Calculated properties

According to TM, La$_{2}$AgSi (space group No. 11) has an electronic DOS in a window of about ±0.4 eV centered on the Fermi energy of 0.992 states/eV per atom.
At the PET-MAD-S 1.6 (machine-learned potential) level, the (10-10) surface of Sc2InN (space group P63/mmc) (14.0 Å film) shows a surface energy σ of 1.7 J/m2.
According to PBEsol, the ordered In$_{0.5}$Ga$_{0.5}$AlO$_{3}$ (100) surface (space group No. 15) (t$_{film}$ = 8.0 Å) has a surface energy σ of 0.4 J/m2.
According to HISS, ZrGeO$_{4}$ (space group No. 125) (remark: doubtful) has a directional harmonic mean hole mass ⟨1/m$_{h}$*⟩⁻¹ of 2.071 m0.
According to r2SCAN+rVV10, Te substituting for S in 2H-TaS2 (space group P63/mmc) (1 in 16) (remark: doubtful: the cells may differ in a second way, such as a distortion that only some of them made, so their differences needn't come from the stated change) has an electronic DOS in a window of about ±0.4 eV centered on the Fermi energy of 0.552 states/eV per atom.
According to LDA, the point defect $\mathrm{Ba_{Rb}}$ in RbAuTe (space group No. 194) (1/8 substitution) (remark: doubtful: it includes the strain energy of another functional's geometry) has a substitution energy E$_{sub}$ of -0.7 eV.
At the HSE12s level, the (10-10) surface of NbMnAs (space group P-62m) (16.7 Å film) (remark: not the ground state; doubtful: it includes the strain energy of another functional's geometry) shows a surface energy σ of 1.4 J/m2.
At the LDA level, Nb substituting for As (3-fold site) in As2Se3 (space group C2/m) (1 in 12) (remark: doubtful) shows a total magnetic moment per cell of 0.498 μ_B and a max. atomic spin moment m$_{s}$ of 0.354 μ_B.
At the PBEsol level, the neutral point defect $\mathrm{Pt_{Pd}}$ (site 7 of 7) in PtPd$_{14}$Bi (space group No. 38) (32-atom simulation cell, with respect to the elemental phases) shows a ΔE$_{f}$ of 0.0 eV.
According to PBEsol, a (001) film of Ti4Nb2Mo (about 12 Å thick ({11-20} on the underlying hexagonal axes), with V for the outermost Nb) has a vacuum work function of 4.1 eV.
According to r2SCAN+SOC, the HfZr$_{3}$CN$_{3}$ (110) surface (space group No. 99) (t$_{film}$ = 9.1 Å) has a vacuum work function of 2.3 eV.
At the HSE06 level, the (11-20) surface of MnFeNi2 (space group R3m) (6.1 Å film) (remark: doubtful: the result may owe much to the strain of another method's geometry) shows a vacuum work function of 3.9 eV.
According to PBEsol, Ti$_{2}$CoZn (space group No. 123) has a frequency of the lowest Γ-point optical mode (negative values denote imaginary frequencies) of 120.9 cm^-1.
At the optPBE-vdW level, the Pt$_{2}$Ni$_{3}$Al$_{5}$ (110) surface (space group No. 123) (t$_{film}$ = 8.3 Å) shows a vacuum work function of 4.9 eV.
According to MACE-MPA-0+D3(BJ) (machine-learned potential), Mg$_{3}$Be$_{3}$NiO$_{8}$ (space group No. 12) has an atomic volume of 8 Å³ per atom.
According to HSE12, the CsRbPdSe$_{2}$ (010) surface (space group No. 44) (t$_{film}$ = 11.4 Å) has an electron affinity (EA) of 3.2 eV.
According to HSE06, Nb3Ir (space group Pm-3n) has an electronic DOS in a window of about ±0.4 eV centered on the Fermi energy of 0.462 states/eV per atom.
At the rVV10 level, a two-dimensional crystal of CaSb$_{2}$O$_{4}$ (space group No. 12) (1 monolayer) shows a cleavage energy of 0.4 J/m2.
According to BLYP, Na2OsRuF12 (space group C2) has a total magnetic moment per atom of 0.4 Bohr magnetons per atom.
At the PBEsol level, Pt$_{6}$Zn$_{2}$PbSb$_{3}$ (space group No. 6) shows an atomic volume of 19 Å³ per atom.
At the PBEsol level, a (11$\bar{2}$0) surface slab of CTa$_{2}$ (thickness ≈ 8 Å, Sc substituted for the outermost Ta) shows a vacuum work function of 2.9 eV.
At the HISS level, the LaPdIn$_{4}$ (110) surface (space group No. 63) (t$_{film}$ = 4.4 Å) (remark: doubtful: it includes the strain energy of another functional's geometry) shows a surface energy σ of 1.0 J/m2.
At the HSE06 level, Na$_{2}$Tl$_{3}$Br$_{5}$ (space group No. 12) shows an atomic volume of 34 Å³ per atom.
According to PBEsol, the point defect $\mathrm{S_{O}}$ (site 3 of 3) in LaFe$_{3}$B$_{4}$O$_{12}$ (space group No. 155) (S doping level: 8.33%) (remark: not the ground state) has a total magnetic moment per cell of 15 μ_B and a max. atomic spin moment m$_{s}$ of 3.907 μ_B.